Calculated properties

compound & system & theory & remark & result \\
\hline
a shorted capacitor of polar (Pca21) Hf0.5Zr0.5O2 (111) between Ru(0001) electrodes & 6 cation planes thick, ordered alloy, hcp Ru strained to fit the film, abrupt single-domain model, polarization counted from cubic fluorite, with 1/2 O added for each outermost cation at its top interface, polarized toward the top interface, at the interface that the polarization points away from & r2SCAN+rVV10 & not checked against measurements & density of atomic contacts across the interface between film-side O and electrode-side Ru 11.0 per nm²; shortest contact distance between film O and electrode Ru atoms 1.98 Å; average O–Ru contact length (O in the film, Ru in the electrode) 2.17 Å; density of atomic contacts across the interface between film-side Zr and electrode-side Ru 17.7 per nm²; shortest contact distance between film Zr and electrode Ru atoms 2.97 Å; average Zr–Ru contact length (Zr in the film, Ru in the electrode) 3.46 Å \\
(001)-oriented SrRuO3/P4mm-PbTiO3/SrRuO3 heterostructure with RuO2-terminated electrodes under short-circuit boundary conditions & 17 cation planes thick, ending in PbO, at -3% biaxial strain, cubic perovskite SrRuO3 strained to fit the film, abrupt single-domain model, at the interface that the polarization points away from & r2SCAN+rVV10 & not checked against measurements & density of atomic contacts across the interface between film-side O and electrode-side Ru 7.1 per nm²; shortest contact distance between film O and electrode Ru atoms 1.91 Å; average O–Ru contact length (O in the film, Ru in the electrode) 1.91 Å \\